Calculations on an O atom (bonded to 1 In, 1 Ga and 1 Zn; 2.00 Å from the defect) at interstitial H (charge +1; as a hydroxyl; nearest metals Ga at 2.5 Å, In at 2.6 Å, In at 2.7 Å, Ga at 2.9 Å and Zn at 3.0 Å) in amorphous indium gallium zinc oxide with an atomic ratio of In:Ga:Zn = 1:1:2 with LAK on r2SCAN geometries (remark: such values missed their lab check; a learned potential made the glass; the sign means little, as η is near 1) yield a quadrupole coupling C_Q of ¹⁷O of 4.30 MHz.
With HSE06 on r2SCAN geometries, we obtain for an O atom (bonded to 2 In and 1 Ga at 1.85 to 2.13 Å) in amorphous indium gallium zinc oxide with an atomic ratio of In:Ga:Zn = 1:4:1 (defect-free quenched configuration #8) (remark: such values missed their lab check; a learned potential made the glass) a quadrupole coupling C_Q of ¹⁷O of 5.11 MHz.
With HSE06 on r2SCAN geometries, we obtain for an O atom (bonded to 2 Ga and 1 Zn; 2.69 Å from the defect) at an O vacancy (charge +2; the missing O was bonded to 1 In and 2 Ga; nearest metals Ga at 2.0 Å, In at 2.4 Å, Ga at 3.0 Å, Ga at 3.1 Å and Ga at 3.2 Å) in amorphous indium gallium zinc oxide with an atomic ratio of In:Ga:Zn = 1:2:1 (remark: such values missed their lab check; a learned potential made the glass) a quadrupole coupling C_Q of ¹⁷O of -5.15 MHz.
Calculations on an O atom (neighbours Zn at 1.90 Å (which has 4 O), Zn at 1.97 Å (4 O), Zn at 2.00 Å (4 O), Zn at 2.09 Å (5 O); 3.06 Å from the defect) at an O vacancy with one H 4.0 Å away (charge -1; as H on metal; the missing O was bonded to 2 Ga and 2 Zn; the metals nearest to the vacant site are Ga at 1.3 Å, Zn at 1.8 Å, Zn at 2.0 Å, Zn at 3.1 Å and Ga at 3.6 Å) in amorphous In-Ga-Zn oxide (In:Ga:Zn = 1:3:6) with HSE06 on r2SCAN geometries (remark: such values missed their lab check; a learned potential made the glass; metals trap two of the electrons, and in HSE06 such forms are almost never as stable as charge +1; includes a lasting rearrangement of the glass) yield a quadrupole coupling C_Q of ¹⁷O of 2.12 MHz and a field-gradient asymmetry η of 0.17.
With r²SCAN, we obtain for an O atom (bonded to 4 In at 2.20 to 2.34 Å) in amorphous In2O3 (defect-free, quenched sample 6) (remark: such values missed their lab check; a learned potential made the glass) a quadrupole coupling C_Q of ¹⁷O of -1.04 MHz and a field-gradient asymmetry η of 0.56.
Calculations on an O atom (bonded to 1 Ga and 2 Zn; 2.83 Å from the defect) at an O vacancy (charge 0; the missing O was bonded to 1 Ga and 3 Zn; nearest metals Zn at 1.6 Å, Zn at 1.6 Å, Zn at 1.9 Å, Ga at 2.2 Å and Ga at 3.2 Å) in amorphous GaZnO_x (Ga/Zn = 1/1) with LAK on r2SCAN geometries (remark: such values missed their lab check; a learned potential made the glass) yield a quadrupole coupling C_Q of ¹⁷O of 3.64 MHz.
With LAK on r2SCAN geometries, we obtain for an O atom (bonded to 1 In, 1 Ga and 1 Zn; 3.40 Å from the defect) at interstitial H (charge +1; as a hydroxyl; nearest metals In at 2.3 Å, In at 2.5 Å, In at 2.6 Å, Zn at 2.7 Å and In at 2.8 Å) in amorphous indium gallium zinc oxide with an atomic ratio of In:Ga:Zn = 3:2:1 (remark: such values missed their lab check; a learned potential made the glass) a quadrupole coupling C_Q of ¹⁷O of 4.78 MHz.
Calculations on an O atom (bonded to 2 In and 1 Ga; 2.42 Å from the defect) at interstitial H (charge -1; as a hydroxyl; nearest metals Ga at 2.3 Å, Ga at 2.6 Å, In at 2.6 Å, In at 2.9 Å and Ga at 3.1 Å) in amorphous In-Ga oxide (In:Ga = 1:1) with r²SCAN (remark: such values missed their lab check; a learned potential made the glass; metals trap two of the electrons, and in HSE06 such forms are almost never as stable as charge +1; includes a lasting rearrangement of the glass) yield a quadrupole coupling C_Q of ¹⁷O of 5.10 MHz and a field-gradient asymmetry η of 0.62.
With r²SCAN, we obtain for an O atom (bonded to 4 In; 2.94 Å from the defect) at an O vacancy (charge 0; the missing O was bonded to 4 In; nearest metals In at 2.0 Å, In at 2.0 Å, In at 2.5 Å, In at 2.6 Å and In at 3.3 Å) in amorphous In-Zn oxide (In:Zn = 2:1) (remark: such values missed their lab check; a learned potential made the glass; it may ionize in a larger cell; includes a lasting rearrangement of the glass) a quadrupole coupling C_Q of ¹⁷O of 2.24 MHz and a field-gradient asymmetry η of 0.58.
With r²SCAN, we obtain for an O atom (bonded to 1 Ga and 2 Zn at 1.81 to 1.90 Å) (the lower in coupling of 2 such) in amorphous GaZnO_x (Ga/Zn = 1/2) (defect-free quenched configuration #7) (remark: such values missed their lab check; a learned potential made the glass) a quadrupole coupling C_Q of ¹⁷O of 4.88 MHz and a field-gradient asymmetry η of 0.39.
With r²SCAN, we obtain for an O atom (bonded to 2 In and 2 Zn at 1.92 to 2.25 Å) in amorphous In-Zn oxide (In:Zn = 1:2) (defect-free, quenched sample 6) (remark: such values missed their lab check; a learned potential made the glass; the sign means little, as η is near 1) a quadrupole coupling C_Q of ¹⁷O of 1.52 MHz and a field-gradient asymmetry η of 0.93.
Calculations on an O atom (bonded to 3 In and 1 Zn; 2.76 Å from the defect) at an O vacancy (charge +2; the missing O was bonded to 2 In and 2 Zn; nearest metals In at 2.2 Å, Zn at 2.3 Å, Zn at 2.5 Å, In at 2.7 Å and Zn at 2.9 Å) in amorphous InZnO_x (In/Zn = 1/1) with HSE06 on r2SCAN geometries (remark: such values missed their lab check; a learned potential made the glass; includes a lasting rearrangement of the glass) yield a quadrupole coupling C_Q of ¹⁷O of -4.23 MHz.
Calculations on an O atom (bonded to 3 Ga; 3.84 Å from the defect) at interstitial H (charge +1; as a hydroxyl; nearest metals Ga at 2.4 Å, Ga at 2.4 Å, Ga at 2.8 Å, Ga at 3.0 Å and Ga at 3.3 Å) in a-Ga$_2$O$_3$ with LAK on r2SCAN geometries (remark: such values missed their lab check; a learned potential made the glass) yield a quadrupole coupling C_Q of ¹⁷O of 5.13 MHz.
With r²SCAN, we obtain for an O atom (bonded to 1 In, 1 Ga and 2 Zn; 3.28 Å from the defect) at an O vacancy (charge 0; the missing O was bonded to 2 In and 2 Zn; nearest metals In at 1.6 Å, In at 1.8 Å, Zn at 2.3 Å, Zn at 2.5 Å and Zn at 3.2 Å) in amorphous indium gallium zinc oxide with an atomic ratio of In:Ga:Zn = 3:1:1 (remark: such values missed their lab check; a learned potential made the glass; includes a lasting rearrangement of the glass) a quadrupole coupling C_Q of ¹⁷O of -2.08 MHz and a field-gradient asymmetry η of 0.39.
Calculations on an O atom (bonded to 4 In at 2.13 to 2.23 Å) (the lower in coupling of 2 such) in amorphous InZnO_x (In/Zn = 5/1) (defect-free quenched configuration #3) with r²SCAN (remark: such values missed their lab check; a learned potential made the glass; the sign means little, as η is near 1) yield a quadrupole coupling C_Q of ¹⁷O of -1.79 MHz and a field-gradient asymmetry η of 1.
Calculations on an O atom (bonded to 2 Ga and 2 Zn at 1.87 to 2.14 Å) in amorphous GaZnO_x (Ga/Zn = 2/1) (defect-free quenched configuration #7) with HSE06 on r2SCAN geometries (remark: such values missed their lab check; a learned potential made the glass) yield a quadrupole coupling C_Q of ¹⁷O of 2.68 MHz.
With HSE06 on r2SCAN geometries, we obtain for an O atom (bonded to 4 Zn at 1.89 to 2.41 Å) in amorphous indium gallium zinc oxide with an atomic ratio of In:Ga:Zn = 1:1:4 (defect-free quenched configuration #6) (remark: such values missed their lab check; a learned potential made the glass) a quadrupole coupling C_Q of ¹⁷O of 2.05 MHz.
With HSE06 on r2SCAN geometries, we obtain for an O atom (bonded to 3 Ga at 1.83 to 1.97 Å) in amorphous GaZnO_x (Ga/Zn = 5/1) (defect-free quenched configuration #7) (remark: such values missed their lab check; a learned potential made the glass) a quadrupole coupling C_Q of ¹⁷O of 5.52 MHz.
Calculations on an O atom (bonded to 2 Ga and 1 Zn; to 1 Ga and 2 Zn without the defect; 2.25 Å from the defect) at an O vacancy (charge +2; the missing O was bonded to 2 Ga and 2 Zn; nearest metals Ga at 1.9 Å, Zn at 2.4 Å, Ga at 2.4 Å, Zn at 2.5 Å and Zn at 3.6 Å) in amorphous indium gallium zinc oxide with an atomic ratio of In:Ga:Zn = 2:1:3 with LAK on r2SCAN geometries (remark: such values missed their lab check; a learned potential made the glass; includes a lasting rearrangement of the glass) yield a quadrupole coupling C_Q of ¹⁷O of 5.12 MHz.
With HSE06 on r2SCAN geometries, we obtain for an O atom (bonded to 3 In; 3.61 Å from the defect) at an O vacancy (charge +2; the missing O was bonded to 2 In and 1 Ga; nearest metals Ga at 1.3 Å, In at 2.4 Å, In at 2.5 Å, Zn at 2.9 Å and In at 3.3 Å) in amorphous indium gallium zinc oxide with an atomic ratio of In:Ga:Zn = 10:1:1 (remark: such values missed their lab check; a learned potential made the glass; includes a lasting rearrangement of the glass) a quadrupole coupling C_Q of ¹⁷O of 3.86 MHz.
With LAK on r2SCAN geometries, we obtain for an O atom (bonded to 2 In and 2 Zn; 3.76 Å from the defect) at interstitial H (charge -1; as a hydroxyl; nearest metals Zn at 2.6 Å, Zn at 2.7 Å, Ga at 2.7 Å, In at 2.8 Å and Ga at 2.9 Å) in amorphous indium gallium zinc oxide with an atomic ratio of In:Ga:Zn = 1:3:2 (remark: such values missed their lab check; a learned potential made the glass; metals trap two of the electrons, and in HSE06 such forms are almost never as stable as charge +1) a quadrupole coupling C_Q of ¹⁷O of -1.50 MHz.
With r²SCAN, we obtain for an O atom (bonded to 3 Ga at 1.87 to 1.96 Å) in amorphous InGaO_x (In/Ga = 1/5) (defect-free quenched configuration #6) (remark: such values missed their lab check; a learned potential made the glass) a quadrupole coupling C_Q of ¹⁷O of 4.96 MHz and a field-gradient asymmetry η of 0.10.
Calculations on an O atom (neighbours Ga at 1.89 Å (which has 4 O), Zn at 1.94 Å (4 O), Zn at 2.05 Å (4 O), Zn at 2.16 Å (4 O); 2.61 Å from the defect) at interstitial H (charge -1; as H on metal; nearest metals Zn at 1.7 Å, Zn at 2.0 Å, Zn at 2.4 Å, Zn at 2.5 Å and Zn at 2.9 Å) in amorphous GaZnO_x (Ga/Zn = 1/5) with r²SCAN (remark: such values missed their lab check; a learned potential made the glass; usually not the lowest form at this charge) yield a quadrupole coupling C_Q of ¹⁷O of -3.79 MHz and a field-gradient asymmetry η of 0.80.
Calculations on an O atom (bonded to 1 In and 2 Ga; 3.17 Å from the defect) at an O vacancy (charge +2; the missing O was bonded to 1 In and 2 Ga; nearest metals Ga at 1.9 Å, Ga at 2.3 Å, In at 2.5 Å, In at 3.0 Å and Ga at 3.2 Å) in amorphous indium gallium zinc oxide with an atomic ratio of In:Ga:Zn = 2:3:1 with HSE06 on r2SCAN geometries (remark: such values missed their lab check; a learned potential made the glass) yield a quadrupole coupling C_Q of ¹⁷O of 4.93 MHz.